* transition state 2 of the aqueous-phase Sc(OH)2(H2O)-NHSc(OH)2(H2O) + H3PO4 reaction (Sc–N scission, cluster model of ScN), 3 further explicit waters, etchant at 1 mol/L, a path on which the metal first binds the new group; at this point: Sc-N breaks and H transfer: ωB97M-V/SMD//B3LYP-D4 Sc-N Wiberg bond order (bond to the leaving group) 0.13, IAO partial charge of the central Sc 1.39 e, IAO atomic charge on the departing N atom -0.99 e